DFT results

acetic acid adsorbed on Si(111), with one CH3 on each top Si atom, undissociated, 0.87 molecules/nm² | RPBE-D3//r²SCAN+rVV10 (remark: not checked against measurements) | adsorption energy (negative if bound): -0.24 eV
aniline adsorbed on bare β-Si3N4(0001), coverage 0.67 per nm², intact | ωB97M-V//r²SCAN+rVV10 (remark: not checked against measurements; the surface is metastable, as it has a lower form) | adsorption energy (negative if bound): -4.51 eV
CO2 adsorbed on Mo(110) with a precoverage of 7.1 CO nm⁻², 1.12 nm² of surface per periodic cell | r²SCAN+rVV10//rev-vdW-DF2 (remark: the same calculation in rev-vdW-DF2 missed its lab check on clean surfaces) | adsorption energy (negative if bound): -1.21 eV | change in adsorption energy from the clean surface (positive if weaker): 0.57 eV
BCl3 on Si0.5Ge0.5(100) with Si–OH and Ge–H on every dimer, arranged on alternate sides of the row, undissociated, 0.82 molecules/nm² | ωB97M-V//r²SCAN+rVV10 (remark: not checked against measurements; one random arrangement of the alloy) | adsorption energy (negative if bound): -1.08 eV
Zr(NMe2)4 adsorbed on α-cristobalite SiO2(101) with 4.9 Si-CH3 per nm², undissociated, 0.61 molecules/nm² | HSE06-D3//r²SCAN+rVV10 (remark: not checked against measurements) | adsorption energy (negative if bound): -0.67 eV
SiCl4 adsorbed on chlorinated rutile TiO2(110) with 2.6 terminal and 2.6 bridging Cl per nm², undissociated, 0.87 molecules/nm² | r²SCAN+rVV10 (remark: not checked against measurements; depends on the slab's thickness) | adsorption energy (negative if bound): -0.55 eV
BuPO3H2 adsorbed on bare Cu2O(111), coverage 0.81 per nm², intact | HSE06-D3//r²SCAN+rVV10 (remark: not checked against measurements) | adsorption energy (negative if bound): -2.78 eV
Hf(OMe)4 adsorbed on TiN(111), with a full layer of NH in the places of the next N, undissociated, 1.08 molecules/nm² | rev-vdW-DF2 (remark: not checked against measurements; an idealized termination; counts from the monomer, though the vapour can be largely dimers) | adsorption energy (negative if bound): -0.83 eV
BuNH2 adsorbed on bare W(110), undissociated, 0.88 molecules/nm² | vdW-DF2 (remark: the same calculation in r2SCAN+rVV10 missed its lab check) | adsorption energy (negative if bound): -1.19 eV
CF3COOH* on diamond(100)-2×1 with singly H-terminated dimer atoms, undissociated, 0.99 molecules/nm² | RPBE-D3//r²SCAN+rVV10 (remark: not checked against measurements) | adsorption energy (negative if bound): -0.26 eV
SiBr4(ads) on clean Cu(111), undissociated, 1.14 molecules/nm² | vdW-DF2 (remark: the same calculation in r2SCAN+rVV10 missed its lab check; at best metastable, as a reacted form is lower in r2SCAN+rVV10) | adsorption energy (negative if bound): -0.46 eV
H2(ad) on an Ir(111) slab preloaded with 1.2 C5H4Et groups per nm², 1.61 nm² of surface per periodic cell | rev-vdW-DF2 (remark: this method missed its lab check on clean surfaces) | adsorption energy (negative if bound): -0.09 eV
EtCOOH adsorbed on bare Rh(111), undissociated, 1.01 molecules/nm² | vdW-DF2 (remark: the same calculation in r2SCAN+rVV10 missed its lab check) | adsorption energy (negative if bound): -0.63 eV
SiHCl3 adsorbed on Si-terminated t-MoSi2(112) | r²SCAN+rVV10//rev-vdW-DF2 (remark: the same calculation in rev-vdW-DF2 missed its lab check) | adsorption energy (negative if bound): -0.41 eV | formation energy (against HCl(g), SiH4(g) and H2(g)): -2.95 eV
enolic acetylacetone (acacH) on clean Pd(111), undissociated, 0.95 molecules/nm² | rev-vdW-DF2 (remark: the same calculation in r2SCAN+rVV10 missed its lab check) | adsorption energy (negative if bound): -1.19 eV
hexafluoroacetylacetone (enol) adsorbed on bare monoclinic HfO2(-111), undissociated, 0.76 molecules/nm² | RPBE-D3//r²SCAN+rVV10 (remark: not checked against measurements; at best metastable, as a reacted form is lower in r2SCAN+rVV10) | adsorption energy (negative if bound): -1.42 eV
SiH3Br adsorbed on Si-terminated tetragonal WSi2(112) | r²SCAN+rVV10//rev-vdW-DF2 (remark: the same calculation in rev-vdW-DF2 missed its lab check) | adsorption energy (negative if bound): -0.42 eV | formation energy (against SiH4(g), HBr(g) and H2(g)): -1.19 eV
SiCl4 adspecies on the Si termination of Mo5Si3(110) | rev-vdW-DF2 (remark: this method missed its lab check) | adsorption energy (negative if bound): -0.40 eV | formation energy (against HCl(g), SiH4(g) and H2(g)): -3.55 eV
SiCl4 adsorbed on hydroxylated wurtzite ZnO(0001), with 5.6 bridging OH per nm², coverage 0.92 per nm², intact | HSE06-D3//r²SCAN+rVV10 (remark: not checked against measurements; the slab has an unscreened polarization field; at best metastable, as a reacted form is lower in r2SCAN+rVV10; a bond of the surface opens) | adsorption energy (negative if bound): -2.04 eV
HI adsorbed on Ru(0001) already carrying 11.8 O adatoms per square nanometre, 1.02 nm² of surface per periodic cell | RPBE//rev-vdW-DF2 (remark: the same calculation in rev-vdW-DF2 missed its lab check on clean surfaces) | adsorption energy (negative if bound): 0.20 eV
Cl* on clean InAs(110), adsorbate density 0.64 nm^-2 | HSE06-D3//r²SCAN+rVV10 (remark: the same calculation in r2SCAN+rVV10 missed its lab check; the program warned about an electronic state; a self-trapped state could be lower; the gap nearly closes, so it's sensitive to the cell and method) | adsorption energy (negative if bound): -2.25 eV | adsorption energy (against half a free Cl2 molecule): -0.93 eV
RuCp2 adsorbed on a free monolayer of WS2, coverage 0.72 per nm², intact | HSE06-D3//r²SCAN+rVV10 (remark: not checked against measurements) | adsorption energy (negative if bound): -0.66 eV
atomic I on the mixed Co/Si-terminated CoSi(100) surface | RPBE//rev-vdW-DF2 (remark: the same calculation in rev-vdW-DF2 missed its lab check) | adsorption energy (negative if bound): -2.19 eV | formation energy (against HI(g) and H2(g)): -1.15 eV
Ta(NtBu)(NEt2)3 adsorbed on bare Ge(100), with buckled dimers (p(2×2)), undissociated, 0.39 molecules/nm² | RPBE-D3//r²SCAN+rVV10 (remark: the same calculation in r2SCAN+rVV10 missed its lab check) | adsorption energy (negative if bound): -1.19 eV